Ni migration along the Σ5 (210)[001] symmetric tilt grain boundary in fcc Cu
functional: DFT-r2SCAN
remark: this method missed its lab check
segregation energy referenced to the solute's lowest-energy site in bulk Cu (negative values favor segregation): 0.00 eV